Simulation summary

When a free-standing (011) slab of polar orthorhombic (Pca21) HfO2 with 12 cation layers (c-axis polarization, per 37 Å² cell: 1 extra OH⁻ on the positive side, 1 extra H⁺ on the negative side) is calculated with PBEsol on r2SCAN+rVV10 geometries (remark: not checked against measurements; sensitive to the arrangement of H), the vacuum level offset ΔE_vac (positive polar face minus negative polar face) is 1.31 eV.
We ran HSE06 on r2SCAN+rVV10 geometries on a free-standing (001) film of 6 cation layers cut from polar orthorhombic (Pca21) ZrO2 (polar axis c, at -1.5% biaxial strain, with 1 × (OH⁻ added on the positive face and H⁺ added on the negative face) per 26 Å² cell) (remark: not checked against measurements; sensitive to the arrangement of H) and found that its vacuum level offset ΔE_vac (positive polar face minus negative polar face) is -0.42 eV.
When a free-standing (011) slab of polar orthorhombic (Pca21) Hf0.5Zr0.5O2 with 8 cation layers (polar axis along c, alternating Hf and Zr planes, 2 H2O adsorbed on each surface and 1 H⁺ transferred from the positive to the negative surface per 37 Å² cell) is calculated with PBEsol on r2SCAN+rVV10 geometries (remark: not checked against measurements; sensitive to the arrangement of H), the vacuum level offset ΔE_vac (positive polar face minus negative polar face) is 1.24 eV.